Simulation summary

compound & case & theory & remark & result \\
\hline
zircon-type ZrSiO$_4$ & nitrogen on the oxygen site (N$_{O}$) & r²SCAN with HSE06 band edges & an unsure finite-size correction; the carriers may be the host's own; a charge may not be stable; the host's gap may be too narrow; this method missed its lab check & transition level above valence band (+5/+4) 0.40 eV; transition level below conduction band (+5/+4) 6.05 eV \\
free sheet of graphene & one impact of a neutral 50 eV Ar atom, incident at 75° from the normal, on a line that passes 1.77 Å from C at the top and 1.39 Å from C at the top, slab at 0 K, at the moment of the greatest force on the projectile & r²SCAN molecular dynamics & one trajectory, not a mean & force on the projectile 8.4 eV/Å; distance from the projectile to the nearest C atom 2.07 Å; depth of the projectile (below the host's highest atom, negative above it) -1.94 Å; kinetic energy of the projectile 45.33 eV \\
Ru diffusion along the coincidence-site-lattice interface between Cu(111) and β-Si$_3$N$_4$(0001) & periodic interface cell with 9:1 surface cells, 0° between the lattices, Si$_3$N$_4$ strain -0.3% × -0.3% & DFT-r2SCAN & this method missed its lab check; an idealized interface & segregation energy from its most stable site in bulk Cu (negative if bound) -0.43 eV \\
gas-phase reaction Al(CH$_3$CH(CH$_3$)O)(CH$_3$)$_2$ + CF$_3$ → Al(CH$_3$CH(CH$_2$)O)(CH$_3$)$_2$ + CHF$_3$, an abstraction & - & r²SCAN-D4//ωB97X-D3(BJ) & the same calculation in ωB97M-V missed its lab check on activation energies & activation enthalpy at 298 K (from separated reactants, doublet path) 8.8 kJ/mol \\